DFT results

[HSE06+D3(BJ)] monoclinic C₁₆H₆N₄O₄ (space group P2₁), at 6 GPa (remark: doubtful: the cell isn't fully relaxed): calculated band gap = 1.70 eV
[hybrid DFT (HSE06)] tetragonal Cs3 Rb1 Se2 (space group P4̄m2): calculated band gap = 2.54 eV
[hybrid DFT (HSE06)] triclinic B2 Cu2 S3 Se1 (space group P1), C2 site ordering, fraction of unlike pairs = 50%: calculated band gap = 2.58 eV
[DFT-PBEsol] cubic Ga1 Ni1 Pd1 Rh1 (space group F4̄3m), +2% biaxial strain in (001), no Poisson relaxation: calculated band gap = 0.00 eV
[mBEEF] tetragonal Al2 Ni1 Pt2 Ru3 (space group P4/mmm), shear strain of +1.8% between the [001] and [110] directions: calculated band gap = 0.00 eV
[DD-r²SCANH] orthorhombic F2 S1 Th1 (space group Pmmn): calculated band gap = 4.58 eV
[hybrid DFT (HSE06)] Nb3W5 (space group Im-3m), -3.6% biaxial strain in the (001) plane: calculated band gap = 0.00 eV
[HSE06+D3(BJ)] C4H10Br2CuN10 (space group P-1), at 4 GPa: calculated band gap = 2.99 eV
[DFT-PBEsol] HfTaMo2Ge2 (space group P4mm): calculated band gap = 0.00 eV
[hybrid DFT (HSE06)] AgHgInTe3 (space group Cc): calculated band gap = 0.52 eV
[mBJ] orthorhombic Mg4 S1 Se2 Te1 (space group Ama2): calculated band gap = 2.98 eV
[WC] monoclinic S3 Sb2 (space group P2₁/m): calculated band gap = 1.01 eV; vs expt.: S3 Sb2 (Pnma): band gap = 1.62 eV
[r²SCAN+rVV10] tetragonal Ag2 Mo1 Te4 (space group I4̄2m): calculated band gap = 0.33 eV
[PBEsol+DMFT] cubic Cr1 Ir1 Ti1 Zn1 (space group F4̄3m): calculated band gap = 0.00 eV
[DFT (r2SCAN)] orthorhombic Cd3 S3 Te1 Zn1 (space group Amm2): calculated band gap = 0.00 eV
[hybrid DFT (HSE06)] monoclinic Ag3 F7 Ti1 (space group Cm): calculated band gap = 2.90 eV